Simulation summary

CuNa4O3 (Cc); r2SCAN; ⟨d⟩ from the Cu site to its 3 NNs 1.871 Å